Simulation summary

r2SCAN predicts that the Ag–Mn antisite pair in La2MnAgAs2O2 (P-4m2) (charge: 0) has a site-exchange energy for two neighboring atoms of -0.22 eV.
r2SCAN with HSE06 band edges predicts that a fluorine vacancy defect in Na5Hf2F13 (C2/m) (8j site at (0.13, 0.27, 0.93)) (remark: further charges may be stable) has an emission FWHM at room temperature for hole capture in charge state 0 of 0.86 eV.